DFT results

| compound | symmetry | case | functional | remark | result |
|---|---|---|---|---|---|
| InP | #216 | Mn_In substitutional defect in the In core of a 60° full dislocation, Burgers vector 1/2⟨110⟩, line along ⟨110⟩, glide plane (111), core structure: glide set, with a 5/7 ring and a single period, one defect per 16.7 Å of line | HSE06 on r2SCAN geometries | not checked against measurements | stable q (core site, E_F − E_V = E_g/2) -1 e; thermodynamically stable defect charge state in bulk, midgap Fermi level -1 e; (0/-1) transition level above the bulk valence band maximum for the defect in bulk material 0.11 eV |
| an extra Ge atom in porous organosilicate glass (SiCOH) with two methyl groups to three Si | - | Fermi level at mid-gap | r2SCAN+rVV10 on r2SCAN geometries | not checked against measurements; the glass is a bond-switching model; no lower charge was tried | charge state with the lowest formation energy 0.00 e |
| ZnSe | #216 | N substituting for Se at the Se core of a 30° Shockley partial, Burgers vector 1/6⟨112⟩, line direction ⟨110⟩, glide plane (111), lowest-energy core found, one defect per 16.0 Å of line | HSE06 on r2SCAN geometries | not checked against measurements | stable q (core site, E_F − E_V = E_g/2) 1 e; thermodynamically stable defect charge state in bulk, midgap Fermi level -1 e |
| SiC | #186 | Ti substituting for Si at an a-type threading edge dislocation (TED), 4H polytype, b = 1/3⟨11-20⟩, line direction [0001], slip plane (1-100), lowest-energy core found, defect spacing 10.1 Å along the line | HSE06 on r2SCAN geometries | not checked against measurements | stable q (core site, E_F − E_V = E_g/2) 0.00 e; thermodynamically stable defect charge state in bulk, midgap Fermi level 0.00 e; core-site defect level (0/-1) above bulk E_v 1.74 eV; (0/-1) transition level above the bulk valence band maximum for the defect in bulk material 2.99 eV |
| an extra Ru atom in amorphous Y2O3 | - | Fermi level at mid-gap | DFT (r2SCAN) | not checked against measurements; a learned potential made the glass | charge state with the lowest formation energy 2 e |
| interstitial Ca atom in hydrogenated amorphous silicon containing 10 at.% hydrogen | - | E_F − E_VBM = E_g/2 | DD-PBE0 on r2SCAN geometries | not checked against measurements; a learned potential made the glass; no lower charge was tried | charge state with the lowest formation energy 0.00 e |
| amorphous InGaZnO4 with one added Mn atom | - | E_F − E_VBM = E_g/2 | HSE06 on r2SCAN geometries | not checked against measurements; a learned potential made the glass | charge state with the lowest formation energy 3 e |
| an extra Y atom in hydrogenated amorphous carbon (a-C:H) with 36% H | - | Fermi level at mid-gap | PBEsol on r2SCAN geometries | not checked against measurements; the glass is a bond-switching model; the cell was lower at charge 0, which isn't counted | charge state with the lowest formation energy 1 e |
| amorphous TeO2 with one added Ru atom | - | E_F − E_VBM = E_g/2 | PBEsol on r2SCAN geometries | not checked against measurements; a learned potential made the glass | charge state with the lowest formation energy 1 e |
| Si | Fd-3m | Cd on Si's site at the 90° Shockley partial, Burgers vector 1/6⟨112⟩, line along ⟨110⟩, glide plane (111), core structure: glide set, with the single-period reconstruction, one defect per 15.4 Å of line | HSE06 on r2SCAN geometries | not checked against measurements | stable q (core site, E_F − E_V = E_g/2) 0.00 e; thermodynamically stable defect charge state in bulk, midgap Fermi level -1 e; core-site defect level (0/-1) above bulk E_v 0.84 eV; core-site defect level (-1/-2) above bulk E_v 0.93 eV; (+1/0) transition level above the bulk valence band maximum for the defect in bulk material 0.20 eV; (0/-1) transition level above the bulk valence band maximum for the defect in bulk material 0.47 eV |
| GaAs | #216 | Ni substituting for Ga at the Ga core of an intrinsic (vacancy-type) Frank partial, b = 1/3⟨111⟩, line direction ⟨110⟩, stacking fault on (111), lowest-energy core structure found, one defect per 16.0 Å of dislocation line | HSE06 on r2SCAN geometries | not checked against measurements | stable q (core site, E_F − E_V = E_g/2) 0.00 e; thermodynamically stable defect charge state in bulk, midgap Fermi level -1 e; core-site defect level (0/-2) above bulk E_v 0.73 eV; (0/-1) transition level above the bulk valence band maximum for the defect in bulk material 0.11 eV; (-1/-2) transition level above the bulk valence band maximum for the defect in bulk material 1.26 eV |
| AlAs | #216 | Mn substituting for Al at the Al core of a 30° Shockley partial, Burgers vector 1/6⟨112⟩, line along ⟨110⟩, glide plane (111), core structure: glide set, with its core atoms paired along the line, one defect per 16.1 Å of line | HSE06 on r2SCAN geometries | not checked against measurements | stable q (core site, E_F − E_V = E_g/2) 1 e; thermodynamically stable defect charge state in bulk, midgap Fermi level -1 e; (+1/0) transition level above the bulk valence band maximum for the defect in bulk material 0.03 eV; (0/-1) transition level above the bulk valence band maximum for the defect in bulk material 0.34 eV |
| amorphous ZrO2 with one added Ga atom | - | E_F − E_VBM = E_g/2 | r2SCAN+rVV10 on r2SCAN geometries | not checked against measurements; a learned potential made the glass | charge state with the lowest formation energy 3 e |
| amorphous CaMgSi2O6 with one added Ru atom | - | E_F − E_VBM = E_g/2 | DD-PBE0 on r2SCAN geometries | not checked against measurements; a learned potential made the glass | charge state with the lowest formation energy 2 e |
| ZnS | #216 | Mg substituting for Zn at the Zn core of a 30° Shockley partial, Burgers vector 1/6⟨112⟩, line along ⟨110⟩, glide plane (111), core structure: glide set, unreconstructed, one defect per 15.2 Å of line | HSE06 on r2SCAN geometries | not checked against measurements | stable q (core site, E_F − E_V = E_g/2) 0.00 e; thermodynamically stable defect charge state in bulk, midgap Fermi level 0.00 e |
| single Rh interstitial in amorphous SiOₓ, x = 1.5 | - | E_F − E_VBM = E_g/2 | DD-PBE0 on r2SCAN geometries | not checked against measurements; the glass is a bond-switching model; no lower charge was tried | charge state with the lowest formation energy 1 e |
| extra Sn atom in OSG (SiCOH) with a CH3:Si ratio of 1:3 | - | E_F − E_VBM = E_g/2 | r2SCAN+rVV10 on r2SCAN geometries | not checked against measurements; the glass is a bond-switching model; a higher charge may be more stable; no lower charge was tried | charge state with the lowest formation energy 0.00 e |
| Zr dissolved interstitially in a-SiCN:H with 39% H | - | E_F − E_VBM = E_g/2 | PBEsol on r2SCAN geometries | not checked against measurements; the glass is a bond-switching model; no lower charge was tried | charge state with the lowest formation energy 0.00 e |
| extra Sb atom in PSG with P:Si = 1:8 | - | E_F − E_VBM = E_g/2 | DFT (r2SCAN) | not checked against measurements; the glass is a bond-switching model | charge state with the lowest formation energy 0.00 e |
| GaN | #186 | In_Ga at the perfect basal screw dislocation, Burgers vector 1/3⟨11-20⟩, line along ⟨11-20⟩, core structure: shuffle set, in the middle of a six-membered ring, one defect per 12.7 Å of line | HSE06 on r2SCAN geometries | not checked against measurements | stable q (core site, E_F − E_V = E_g/2) 0.00 e; thermodynamically stable defect charge state in bulk, midgap Fermi level 0.00 e |